Calculated properties

| Crystal | Symmetry | Theory | Result | lab value |
|---|---|---|---|---|
| Ca2ZnAl2N4 | P63/mmc | hybrid DFT (HSE06) | theoretical direct gap E_g^dir 1.96 eV | - |
| La2CeO5 | R-3m | hybrid DFT (HSE06) | theoretical direct gap E_g^dir 3.62 eV | - |
| matlockite-type SrIF | - | hybrid DFT (HSE06) | theoretical direct gap E_g^dir 5.49 eV | - |
| CoMn2F6 | P2/m | r2SCAN+U | theoretical direct gap E_g^dir 3.12 eV | - |
| ZnGa2SiN4 | I-4 | HSEsol | theoretical direct gap E_g^dir 3.86 eV; theoretical density 5.68 g cm⁻³ | - |
| Ba2SbI | Fm-3m | HSEsol | theoretical direct gap E_g^dir 1.39 eV; theoretical density 5.83 g cm⁻³; energy relative to the most stable decomposition products 80 meV atom⁻¹ | - |
| V2OF2 | P-3m1 | r2SCAN+U | theoretical direct gap E_g^dir 3.05 eV | - |
| LiRhCl4 | P2/c | DFT (r2SCAN) | theoretical direct gap E_g^dir 1.63 eV | - |
| LaTeCl | P4/nmm | hybrid DFT (HSE06) | theoretical direct gap E_g^dir 1.20 eV | - |
| SbSeI | Pnma | hybrid DFT (HSE06) | theoretical direct gap E_g^dir 2.01 eV | - |
| CuIn2TiO6 | Pmma | r2SCAN+U | theoretical direct gap E_g^dir 1.17 eV | - |
| K2SrMgBi2 | Pmc21 | hybrid DFT (HSE06) | theoretical direct gap E_g^dir 0.59 eV | - |
| CdIn2S4 | Fd-3m | hybrid DFT (HSE06) | theoretical direct gap E_g^dir 2.36 eV; theoretical density 4.82 g cm⁻³; energy relative to the most stable decomposition products -32 meV atom⁻¹ | smallest direct gap = 2.47 eV (300 K, photovoltaic effect), density = 4.85 g/cm³ (cadmoindite) |
| (H3O)Cl·H2O | Cm | r2SCAN+rVV10 | theoretical direct gap E_g^dir 5.33 eV | - |
| PbSe | R3m | hybrid DFT (HSE06) | theoretical direct gap E_g^dir 1.38 eV | PbSe (rocksalt, Fm-3m): smallest direct gap = 0.29 eV (300 K) |
| AlMoCl6 | P-31m | r2SCAN+rVV10 | theoretical direct gap E_g^dir 2.53 eV | - |